## Pd2Ag7 [P-31m], Au substituting for Ag (next to 10 Ag and 2 Pd), 1 in 21
HSE results
remark: doubtful
density of electronic states g(E) within roughly 0.4 eV on either side of the Fermi level: 0.274 states/eV per atom

## Ti5Ta3C4 [Cm], boron on the carbon site (B_C) (next to 2 Ta and 4 Ti), 1 in 8
HSE results
density of electronic states g(E) within roughly 0.4 eV on either side of the Fermi level: 0.405 states/eV per atom